Computed values

Y₆Ru₄ZnCd in P4/mmm by r²SCAN -> a-axis lattice constant 3.432 angstrom, cell parameter along the c axis 43.18 angstrom, ρ 7.283 g/cc, ⟨d_NN⟩ 2.967 angstrom, shortest center-to-vertex distance in the Ru coordination polyhedron 2.898 angstrom, largest Ru–ligand distance in the first coordination shell 2.991 angstrom
Co₂NiAl in Fm-3m by GGA-PBEsol -> a-axis lattice constant 5.584 angstrom, ρ 7.765 g/cc, ⟨d_NN⟩ 2.418 angstrom, shortest center-to-vertex distance in the Co coordination polyhedron 2.418 angstrom, largest Co–ligand distance in the first coordination shell 2.418 angstrom